We ran r2SCAN on CaLa2Si6 (space group P6/mmm) and found that its computed bandgap energy is 0.0 eV.
When CClN₂Pm (space group P2₁/m, no. 11) is calculated with HSE06 (remark: 4f levels left out), the computed bandgap energy is 4.5 eV.
When C₁₄H₃₂I₄P₂Se₂ (space group P1̄, no. 2) is calculated with HSE06, the computed bandgap energy is 2.7 eV.
We ran HSE06 on C10H8CuN10 (space group P21/c) and found that its computed bandgap energy is 3.6 eV.
When C₁₆H₁₅NO₂S (space group P1̄, no. 2) is calculated with r2SCAN+rVV10, the computed bandgap energy is 2.9 eV.
When huntite-type YGa3(BO3)4 (space group R32) is calculated with HSE06, the computed bandgap energy is 6.8 eV.
We ran HSE06 on Br₃GaTl₂ (space group Immm, no. 71) and found that its computed bandgap energy is 2.4 eV.
We ran HSE06 on BaGeMgS₄ (space group Fdd2, no. 43) and found that its computed bandgap energy is 3.9 eV.